First-principles data

r2SCAN gives a Zn atom (bonded to 4 O; 3.84 Å from the defect) at an O vacancy holding one H (charge -1; as H on metal; the missing O was bonded to 1 Ga and 3 Zn; nearest metals Zn at 1.8 Å, Zn at 1.9 Å, Zn at 2.0 Å, Ga at 3.0 Å and In at 3.3 Å) in a-InGaZnO4 (remark: not checked against measurements; a learned potential made the glass; it may ionize in a larger cell; metals trap two of the electrons, and in HSE06 such forms are almost never as stable as charge +1; without the cell's charged background, about 0.2 eV higher per unit of positive charge; with the core hole its sign may differ) an initial-state ΔBE(Zn 1s) vs. the Zn mean in the defect-free film of 0.38 eV and an initial-state contribution to the Zn 1s binding energy shift, referenced to the same atom with no defect present of -0.06 eV.